{"compound": "α-cristobalite SiO2(101) with 2.4 OSiMe3 and 2.4 OH per nm²", "system": "surface C atom (bonded to 3 H, and to C of the adsorbate; 1.1 Å below the adsorbate-free surface's top heavy atom) beside reacted EtCOOH (turned into C4H9O2 (with CH3 from the slab, on Si)), coverage 0.61 per nm²", "method": "HSE06 ΔSCF on r2SCAN+rVV10 geometries", "remark": "its lab check passed, but had no case like this; one of several forms of this termination; other products may be lower", "C 1s BE (vs. E_vac of the adsorbate-free surface, one-point calibration to experiment) [eV]": 289.35}